crystal, system, functional, remark, result
the reaction AlH(acac)* → AlH* + acac* on Al/Co-terminated CoAl(110), acac: acetylacetonate, optB88-vdW//rev-vdW-DF2, this method puts whole depositions too far uphill, "surface reaction energy ΔE, each adsorbate in its own cell 1.16 eV"
Ru(0001) at a terrace loading of 1.0 F/nm², "etch step *RuO + *F → RuOF(g) (the Ru is an adatom, and takes F from the terrace), 1.01 nm² cell", RPBE//r2SCAN+rVV10, not checked against measurements; its electronic state is in doubt; the open-shell product is less sure, overall reaction energy to the desorbed products 3.29 eV
the reaction SiHF3* → SiHF2* + F* on Mo(111), -, rev-vdW-DF2, not checked against measurements, "surface reaction energy ΔE, each adsorbate in its own cell -1.80 eV"
methylated amorphous SiO2 with 2.8 Si-CH3/nm² and 1.4 OH/nm² (model of SiOCH), "reaction Ru(acac)2(CO)2 → Ru(acac)2(CO)* + CO (Ru(acac)2(CO)2 = bis(acetylacetonato)dicarbonylruthenium), 1.45 nm² cell", optB88-vdW//r2SCAN+rVV10, not checked against measurements; one patch of a glass that a learned potential made; the slab may have a lower form, "reaction energy before product desorption, relative to the separated reactants 0.06 eV; reaction energy between isolated reactants and isolated products 0.38 eV; energy required to desorb the gaseous product 0.32 eV"
CHC* dissociation into CH* and C* on Co(0001), -, RPBE//rev-vdW-DF2, not checked against measurements, "surface reaction energy ΔE, each adsorbate in its own cell 0.66 eV"
bare Ir(111) surface, "reaction GeH4 → GeH3* + H* (dissociative adsorption), 1.02 nm² cell", rev-vdW-DF2//r2SCAN+rVV10, not checked against measurements, "reaction energy relative to the separated reactants, product at the best site found -1.47 eV"
the reaction hfac* + H2O* → Hhfac* + OH* on Rh(211), "Hhfac: hexafluoroacetylacetone (enol), hfac: hexafluoroacetylacetonate", r2SCAN+rVV10//rev-vdW-DF2, not checked against measurements; the slab's lower magnetic state isn't used, "surface reaction energy ΔE, each adsorbate in its own cell -0.32 eV"